Ca5Al4 (C2/m), Sn substituting for Al (next to 1 Al), 1 in 16 | HSE06 hybrid DFT | density of states N(E) averaged over approximately E_F ± 0.4 eV 0.523 states/eV per atom
orthorhombic Si₂CGe (Pmc2₁, #26), neutral Si vacancy (VSi) (site 2 of 4), 32-atom cell | HSE06 hybrid DFT | density of states N(E) averaged over approximately E_F ± 0.4 eV 0.119 states/eV per atom
cubic LaPd₇ (Fm3̄m, #225), neutral Pd on the La site (PdLa), 32-atom cell | optB88-vdW (remark: doubtful) | density of states N(E) averaged over approximately E_F ± 0.4 eV 1.296 states/eV per atom
trigonal TaWN (P31m, #157), substitutional C impurity at the N site (CN) (site 2 of 2), 1 in 9 | rMS-RPBEl | density of states N(E) averaged over approximately E_F ± 0.4 eV 0.482 states/eV per atom